DFT results

Task: estimate the PBEsol, at the ground state's structure result for CaYSi$_{4}$N$_{7}$ (space group P6$_{3}$).
Answer: estimated depth of the Ce³⁺ 5d level below the conduction band edge 0.35 eV

Task: estimate the PBEsol, at the ground state's structure result for Ca2P2Se6 (space group R-3).
Answer: estimated depth of the Ce³⁺ 5d level below the conduction band edge 0.68 eV

Task: estimate the PBEsol, at the ground state's structure result for α-Sr$_{3}$(PO$_{4}$)$_{2}$.
Answer: estimated depth of the Ce³⁺ 5d level below the conduction band edge 1.48 eV

Q: What does PBEsol, at the ground state's structure give for the yttrium fluoride YF$_{3}$ (space group P6$_{3}$/m)?
A: The estimated depth of the Ce³⁺ 5d level below the conduction band edge is 0.89 eV.

Q: What does PBEsol, at the ground state's structure give for Sr$_{2}$AlH$_{4}$I$_{3}$ (space group P2$_{1}$)?
A: The estimated depth of the Ce³⁺ 5d level below the conduction band edge is 1.71 eV.